First-principles data

Calculations on a 2D sheet of MoW3Se6Te2 with DFT-PBE (remark: doubtful) yield an electron affinity of 3.5 eV. Calculations on a 2D sheet of trigonal SnSSe (space group P-3m1) (2L) with DFT (LDA) (remark: doubtful) yield an electron affinity of 5.7 eV.